HSE06 predicts that orthorhombic NaBeCrS₃ (No. 63) has a calculated band gap of 2.33 eV. r²SCAN predicts that tetragonal Sc₂Ru₅GaSi₂ (No. 127) has a unscreened plasma energy of free electrons of 3.49 eV, a least unscreened plasma energy over polarisations of 2.56 eV, a lowest plasmon of 20.40 eV, a sunlight absorbed by an opaque piece of 50 %, a daylight through a 10 nm film of 26 % and a width of hyperbolic range of 0.00 eV. r2SCAN+rVV10 predicts that β-mercury peroxide has a gap slope with pressure of -74.7 meV/GPa, a calculated gap slope with log volume of 3.46 eV, a calculated least direct gap slope with log volume of 3.43 eV and a hydrostatic bulk modulus of 46.3 GPa. r²SCAN predicts that monoclinic Ca₄RhZn (No. 15) (remark: metallic, and in good metals electrons carry most of the heat) has a bulk over shear modulus of 2.33, a longitudinal sound speed of 3.80 km/s, a transverse sound speed of 1.98 km/s, a mean sound speed of 2.22 km/s, a Debye temperature of 215 K and a minimum lattice thermal conductivity of 0.46 W/(m K). r²SCAN gives tetragonal Ti₄RuAg (No. 123) a permittivity at 633 nm (ε1) of 4.0 and a permittivity at 633 nm (ε2) of 33. r²SCAN gives La5InAl5 (P-6m2) a field gradient Vzz (In) of 3.22 ×10²¹ V/m², a field gradient's asymmetry (In) of 0.00, a quadrupole coupling size (In) of 60.2 MHz and a highest NQR line (In) of 10.0 MHz. r²SCAN gives monoclinic Cu₂MgSe₂ (No. 4) a volume of 21.2 Å³ per atom. r²SCAN gives orthorhombic Y₂AuGa (No. 38) a mean Bader charge (Y) of 1.67 e, a mean Bader charge (Au) of -1.94 e and a mean Bader charge (Ga) of -1.41 e.